First-principles data

HSE12s gives Sc₂W₂C₃ (P1̄) a D(E) averaged from about 0.4 eV below to about 0.4 eV above E_F of 0.265 states/eV per atom.
HSE06 gives a neutral Pd interstitial in CaYPd5Si2 (P4/mmm) (36-atom cell) a D(E) averaged from about 0.4 eV below to about 0.4 eV above E_F of 0.333 states/eV per atom.
vdW-DF-cx gives neutral antisite Ga on the Sc sublattice (GaSc) (14-fold site) in Sc₄CoZnGa₂ (R3̄m) (supercell of 32 atoms) a D(E) averaged from about 0.4 eV below to about 0.4 eV above E_F of 0.605 states/eV per atom, a spin polarization P close to the Fermi level of -0.24 %, a total magnetic moment per cell of 2.126 Bohr magnetons and a maximum spin magnetic moment on a single atom of 1.003 Bohr magnetons.
HSE06 predicts that a neutral Cs vacancy in CsTe2O6 (Fd-3m) (36-atom cell) has a D(E) averaged from about 0.4 eV below to about 0.4 eV above E_F of 0.064 states/eV per atom.
MS-PBEl predicts that Pd₂ZnIn (Fm3̄m) has a D(E) averaged from about 0.4 eV below to about 0.4 eV above E_F of 0.348 states/eV per atom.
r2SCAN predicts that Sc incorporated on the Ge sublattice (ScGe) in tetragonal MoGe₂ (1 of 18 replaced) has a D(E) averaged from about 0.4 eV below to about 0.4 eV above E_F of 0.280 states/eV per atom.
HSE06 gives Na incorporated on the Nb sublattice (NaNb) in NbRh (P4/mmm) (1 of 16 replaced) a D(E) averaged from about 0.4 eV below to about 0.4 eV above E_F of 0.708 states/eV per atom.
LDA gives Zr₂Ag (I4/mmm) a D(E) averaged from about 0.4 eV below to about 0.4 eV above E_F of 0.792 states/eV per atom.